Calculated properties

| Crystal | Symmetry | System | Method | Remark | Result |
|---|---|---|---|---|---|
| Si₀.₅Ge₀.₅(100)-(2×1) with the dangling bond of every dimer atom saturated by one H | - | Mg atom (in C5H5Mg; bonded to 5 C, and to Si of the surface) of the adsorbed product of the step Si-H* + MgCp2 → Si-Mg(C5H5)* + CpH, adsorbate coverage of 0.82 per nm² | PBEsol ΔSCF on r²SCAN+rVV10 geometries | not checked against measurements; one random arrangement of the alloy; the product may have lower forms | core-level Mg 2p3/2 binding-energy shift (relative to Mg bonded to 10 C in gaseous MgCp2) -1.37 eV |
| clean p(2×2)-reconstructed Ge(100) surface with asymmetric dimers | - | band of the N-C stretch of CH3 bonded to N (mixed with the N-C stretch of CH2 bonded to C and N; rock of CH3 bonded to C; the highest in wavenumber of 3 such; one mode per cell) at the reacting site after the step Hf(NEtMe)4 → Hf(NEtMe)3* + NEtMe*, 1.3 nm² surface cell | rev-vdW-DF2 | the product may have lower forms | harmonic wavenumber 1175 cm-1 |
| OH-terminated α-cristobalite SiO₂(101) with 4.9 OH nm⁻² as single silanols | - | reaction O-Si(OMe)3* + H2O → O-Si(OH)(OMe)2* + MeOH (co-reactant's ligand exchange; following O-H* + Si(OMe)4 → O-Si(OMe)3* + MeOH; the grafted Si is bonded to one O of the surface), cell area 1.63 nm² | HSE06-D3(BJ)//r²SCAN+rVV10 | r2SCAN+rVV10 missed its lab check on barriers; a higher saddle may lie on the way | activation barrier (from the adsorbed state) 1.36 eV; transition-state energy (relative to the separated reactants) 0.60 eV; reverse barrier (from the adsorbed products) 1.02 eV |
| SnO₂ (P42/mnm) with a substitutional iodine concentration of 1.1×10²¹ cm⁻³ (2.08% of the oxygen positions) | - | periodic charge-neutral dopants, lattice of the undoped crystal from r2SCAN, site point group m, no spin-orbit coupling | TASK on r²SCAN geometries | not checked against measurements; another form is close in energy, and other methods may prefer it | computed mean energy of the I p level in the gap (above the valence band edge) 0.35 eV; computed bottom of the I p level in the gap (above the valence band edge) 0.14 eV; computed top of the I p level in the gap (above the valence band edge) 0.44 eV; filling of the I p level in the gap 100 %; share on I of the I p level in the gap 28 % |
| Al(N(CH3)2)3 adsorbed on Al-terminated θ-CuAl2(001) precovered with 6.6 I per nm² | - | supercell area of 1.83 nm² | RPBE//rev-vdW-DF2 | the same calculation in rev-vdW-DF2 missed its lab check on clean surfaces | adsorption energy (negative if bound) 0.41 eV |
| diamond cubic silicon | - | S_Si-S_Si associate, total magnetic moment 0 μB for q = +2 and 1 μB for q = +1 | DD-r²SCAN | - | mass-weighted displacement ΔQ between the charge states (+2/+1) 0.57 amu^½ Å; largest displacement of an atom between the charge states (+2/+1) 0.03 Å |
| free-standing GeO₂ in the rutile structure (P42/mnm, (110) slab, thickness = 6 cation layers) | - | p(2×1), clean surfaces, 1 Si on Ge sites per 36 Å², dopants one cation layer below the surface | one-shot HSE06 on r²SCAN+rVV10 orbitals and geometries | not checked against measurements; the k-mesh can miss a band edge | ionisation energy (face near the dopants) 9.14 eV; ionisation energy (far face) 9.07 eV; electron affinity (face near the dopants) 5.75 eV; electron affinity (far face) 5.68 eV; computed band gap (counting any surface states) 3.39 eV |
| amorphous oxide with a metal composition of In:Ga:Zn = 2:3:1 | - | O atom (bonded to 2 Ga and 2 Zn at 1.90 to 2.15 Å), sample 8, generated by quenching, no defect introduced | HSE06 on r²SCAN geometries | such values missed their lab check; a learned potential made the glass; the sign means little, as η is near 1 | quadrupole coupling C_Q of ¹⁷O -2.65 MHz |
| rutile titanium dioxide | - | Ir_Ti defect, charge +3, spin 1, about D2h symmetry, nucleus: O with 3 Ti at 1.93 to 2.01 Å, 3.5 Å from the atom with the most spin, mean of 4 alike | HSE06 hybrid DFT | the ground state is unsure | principal ¹⁷O hyperfine value (smallest in size) 0.18 MHz; principal ¹⁷O hyperfine value (middle in size) 0.52 MHz; principal ¹⁷O hyperfine value (largest in size) -3.15 MHz; core-polarization part of the isotropic ¹⁷O hyperfine coupling 1.00 MHz |
| single antimony adatom at an A-type step, with its square microfacet, on Al(111) | - | - | transition-state theory on r²SCAN+rVV10 | this method missed its lab check on barriers | rate per path of descending the step by a hop (25 °C) 4400 s⁻¹; rate per path of descending the step by a hop (100 °C) 240000 s⁻¹; rate per path of descending the step by a hop (250 °C) 2.3e+07 s⁻¹; rate per path of descending the step by a hop (400 °C) 2.9e+08 s⁻¹ |
| m-HfO₂(010) sandwiched by Pt(111) electrodes | - | O atom (bonded to 3 Hf at 1.99 to 2.16 Å; 2.7 Å from the defect's centre; 4.4 Å into the monoclinic HfO2(010) from the electrode's outer plane) at H on O's site (1.7 Å into the monoclinic HfO2(010) from the electrode's outer plane) in a stack | LAK ΔSCF on r²SCAN geometries | atoms' shifts narrowly missed their lab check; one small model of the interface; the oxide's binding energies are probably too high | core-level O 1s binding energy (from the Fermi level, calibrated to one measured line) 530.18 eV |
| interstitial Sn in 42% H a-SiC:H | - | q = 0 e, averaged over the simulation cells | r2SCAN meta-GGA | the glass is a bond-switching model | net spin moment (at the transition state of migration) 0.0 μB; distance from Sn to its nearest atom (at the transition state of migration) 1.99 Å; strain energy of the glass (at the transition state of migration) 2.96 eV |
| the aqueous cleavage of the Si-O bond of Si(OH)3-OB(OH)2 (a cluster model of borosilicate glass) by HF with H3PO4 | - | 3 further explicit waters, etchant at 1 mol/L, its parts already together, associative path | ωB97M-V/SMD//B3LYP-D4 | this method missed its lab check | electronic energy of the third intermediate relative to the separated reactants (adduct) -57.3 kJ/mol; electronic energy of the fourth transition state relative to the separated reactants (Si-O breaks) -56.7 kJ/mol; electronic energy of the product complex relative to the separated reactants -78.7 kJ/mol |
| gas-phase formation of SiBrF₃ and BBr₂F from SiF₄ and BBr₃ via ligand exchange | - | - | PW6B95-D3(BJ)//ωB97X-D3(BJ) | not checked against measurements | reaction enthalpy at 298 K -5.9 kJ/mol |
| TiN(111) with 1 ML O in the next-layer N positions and H on one third of the O | - | band of the antisymmetric C-H stretch of CH3 bonded to Si (6 modes per cell) at the reacting site after the step O-H* + SiMe3(NMe2) → O-SiMe3* + HNMe2, 0.9 nm² surface cell | DFT (PBEsol) | such values missed their lab check in r2SCAN+rVV10; an idealized termination; the product may have lower forms | harmonic wavenumber (intensity-weighted mean) 3041 cm-1 |
| w-aluminum nitride | - | Ca_Al-Hᵢ associate, global-minimum configuration found for each charge state | HSE06 hybrid DFT | the pair may not be bound; not checked against measurements | change in formation energy at a hydrostatic volume change of -1.5% (charge -2, Fermi level at the valence band top) 329 meV; change in formation energy at a hydrostatic volume change of +1.5% (charge -2, Fermi level at the valence band top) -325 meV; change in formation energy at -2% biaxial strain in the (001) plane (charge -2, Fermi level at the valence band top) 1036 meV; change in formation energy at +2% biaxial strain in the (001) plane (charge -2, Fermi level at the valence band top) -1099 meV; change in formation energy at -1% strain under uniaxial stress along [100] in the most favourable orientation (charge -2, Fermi level at the valence band top) 191 meV; change in formation energy at +1% strain under uniaxial stress along [100] in the most favourable orientation (charge -2, Fermi level at the valence band top) -208 meV |
| amorphous In-Ga mixed oxide with a molar In-to-Ga ratio of 2:1 | - | O atom (bonded to 1 In and 3 Ga; to 1 In and 2 Ga without the defect; 3.77 Å from the defect) at an O vacancy (charge +2; the missing O was bonded to 2 In and 2 Ga; nearest metals In at 1.8 Å, Ga at 2.1 Å, In at 2.2 Å, Ga at 2.6 Å and Ga at 3.4 Å) | r2SCAN meta-GGA | such values missed their lab check; a learned potential made the glass; includes a lasting rearrangement of the glass | quadrupole coupling C_Q of ¹⁷O 2.87 MHz; field-gradient asymmetry η 0.60 |
| an O vacancy with added H near the interface of HfO2 on Si(001) | - | 1.1 Å into the amorphous HfO2 from interface 1, the upper (001) face of Si against HfO2 | HSE06 hybrid DFT | one site in one model; not checked against measurements | passivation reaction energy (negative if exothermic) exchanging atoms with H2 molecules (Fermi level at mid-gap of Si) -0.25 eV |
| interstitial O near the interface of amorphous SiO2 on amorphous InGaZnO4 | - | 5.1 Å into the amorphous InGaZnO4 from interface 1, bonded to 1 O at charge +2, bonded to 1 Ga + 1 In + 1 Zn at charge 0 | HSE06 hybrid DFT | one site in one model; the defect moves or rebonds away from this site | net spin moment (charge state 0) 0.00 μB; length of the O atom's shortest bond, to Ga (charge state 0) 1.847 Å; intrinsic atomic orbital (IAO) charge of the O atom (charge state 0) -0.99 e |
| monoclinic hafnia | P2₁/c | C_O-Sn_Hf associate, oxygen site having 3 hafnium neighbours, mean distance 2.08 Å, excess of spin-up over spin-down worth 1 μB at charge +1 and 2 μB at charge 0 | DD-r²SCAN | one charge is never the lowest (negative U); the spin is unsure; one vibration describes it poorly; such values missed their lab check | Huang Rhys factor (charge +1, from the geometry of charge 0) 28; effective phonon energy (charge +1, along the +1/0 configuration coordinate) 84 meV; effective phonon energy (charge 0, along the +1/0 configuration coordinate) 37 meV |
| periclase (magnesium oxide) | - | N_O-Na_Mg associate, charge +1, spin 1/2, about Cs symmetry, nucleus: Mg with 5 O at 1.92 to 2.17 Å and 1 N at 1.96 Å, 1.96 Å from the atom with the most spin | PBEsol on HSE06 geometries | this charge is never the stable one; the isotropic part lacks core polarization | isotropic ²⁵Mg hyperfine coupling a 2.37 MHz; axial ²⁵Mg hyperfine coupling b (A∥ = a + 2b) -0.27 MHz |
| COOH* → CO₂* + H* on Si/Ti-terminated Ti₅Si₃(0001) | - | - | RPBE//rev-vdW-DF2 | the program warned about an electronic state | activation barrier from the adsorbed reactant 0.56 eV |
| F-43m phase of AlP with Si-for-Al substitution at 6.25% of the Al positions (doping level 1.5×10²¹ cm⁻³) | - | neutral dopants in a periodic supercell, undoped r2SCAN lattice parameters, without SOC | TASK on r²SCAN geometries | the same calculation in HSE06 missed its lab check | optical effective mass (undoped host with as many electrons in rigid bands) 0.439 m_e; unscreened plasma energy (undoped host with as many electrons in rigid bands) 2.19 eV |
| θ-aluminum oxide | - | Ga_Al-Hᵢ associate, charge 0, spin 1/2, on the Al site with 4 O at a mean 1.77 Å, about C1 symmetry, nucleus: Ga with 4 O at 1.83 to 1.89 Å and 1 H at 1.97 Å, part of the defect, 1.97 Å from the atom with the most spin | HSE06 hybrid DFT | this charge is never the stable one | quadrupole coupling eQVzz/h of ⁶⁹Ga 14.6 MHz; field-gradient asymmetry η 0.27; net spin on the atom (in its Voronoi cell) 0.028 electrons; net s spin on the atom (in its PAW sphere) 0.002 electrons; net p spin on the atom (in its PAW sphere) 0.015 electrons; net d spin on the atom (in its PAW sphere) 0.024 electrons |